Simulation summary

According to PBEsol ΔSCF on r2SCAN+rVV10 geometries, a surface Co atom (bonded to 9 Co, and to Cl of the adsorbate; 0.1 Å above the adsorbate-free surface's top heavy atom; one of 4 alike) beside intact adsorbed MoOCl4 on adsorbate-free Co(0001) (coverage 1.19 per nm²) (remark: its lab check passed, but had no case like this; at best metastable, as a reacted form is lower; about the mean of a spin-split line) has a Co 2p3/2 CLS relative to the substrate component of -0.22 eV.
According to r2SCAN ΔSCF on r2SCAN+rVV10 geometries, a surface Co atom (bonded to 7 Si, and to O and Ru of the adsorbate; 0.7 Å below the adsorbate-free surface's top heavy atom) beside reacted RuO4 (split into O3Ru (on Co and Si) and O (on Co and Si)) on bare CoSi2(111), ending in a Si-Co-Si trilayer (coverage 0.91 per nm²) (remark: its lab check passed, but had no case like this; other products may be lower) has a Co 2p3/2 CLS relative to the substrate component of -0.46 eV, a Co 2p3/2 BE shift from the substrate line (initial-state part only) of -0.19 eV and a ΔBE_final(Co 2p3/2) vs. substrate peak of -0.27 eV.